compound	space group	system	theory	ΔE_sub [eV]
Ge4HfNi6	P-6m2	gold-for-nickel substitution (11-fold site), site fraction 1/18	r2SCAN+rVV10	1.25